1. Mn2Pd3 (I4/mmm), (101) surface, 9.0 Å film: BLYP (remark: not the ground state) N(E) within ~0.2 eV of E_F 0.466 states/eV per atom, spin polarization ratio near the Fermi energy -32.04 %, largest atomic spin magnetic moment 4.340 Bohr magnetons